First-principles data

SevenNet-0 (machine-learned potential) run on trigonal gold nickel antimonide (AuNiSb2) (P-3m1) finished: compression modulus = 89 GPa
r2SCAN run on orthorhombic Ti5Ga intermetallic (Cmmm), uniaxial strain ε = +3% along [001] (remark: without LO-TO splitting) finished: maximum zone-center phonon frequency (no LO-TO splitting) = 262 cm⁻¹